## TiTaMoAl (P4mm), (110) facet, 9.2 Å thick layer
HSE06 hybrid DFT results
vacuum work function: 4.9 eV

## NbPdSi (Pnma), (010) facet, 9.4 Å thick layer
r2SCAN meta-GGA results
vacuum work function: 4.4 eV

## TaNb2W8 (C2/m), (100) surface, 7.8 Å film
HSEsol results
vacuum work function: 3.9 eV

## Sr3Zn3Ga (P-1), (110) facet, 8.4 Å thick layer
HSE06 hybrid DFT results
vacuum work function: 2.4 eV

## TiTe5 (Cmcm), 2D sheet, 2 monolayers
r2SCAN+D3(BJ) results
vacuum work function: 4.4 eV

## LaCoSb2 (P4/nmm), (100) facet, 10.9 Å thick layer
DFT (PBEsol) results
vacuum work function: 3.9 eV

## Ti2Fe3Pt4 (C2/m), (001) facet, 15.3 Å thick layer
HISS results
remark: doubtful
vacuum work function: 4.2 eV

## Ca3ZrPd4 (P4/mmm), (110) facet, 7.2 Å thick layer
HISS results
vacuum work function: 3.3 eV